First-principles data

* Sn2Pd3P (No. 36): r2SCAN real relative permittivity (n² − k²) at 633 nm -4.2, ε_2 at 633 nm 23
* Mg3Dy (No. 225): r2SCAN real relative permittivity (n² − k²) at 633 nm -2.3, ε_2 at 633 nm 19